Simulation summary

Formula; Space group; Case; Method; Remark; Result
C₃Nb₂Ti; Immm, #71; -; PBE; -; atomic volume 11 Å3/atom
CrI₃; -; two-dimensional crystal; LDA; -; E_vac − E_CBM 4.8 eV
In₂N₂Pb₃Zr₃; P4̄m2, #115; -; LDA; doubtful: it includes the strain energy of another functional's geometry; formation enthalpy -0.4 eV atom⁻¹
As₆Ca₅Ga₂; Pbam, #55; P = 1 GPa; PBEsol; -; computed Eg 0.0 eV